First-principles data

orthorhombic ScMnFe2Co2 (space group Imm2) | LDA (remark: doubtful: it includes the strain energy of another functional's geometry) | energy of mixing from ScMnFe4 and ScMnCo4 in the F-43m structure -15.24 meV/atom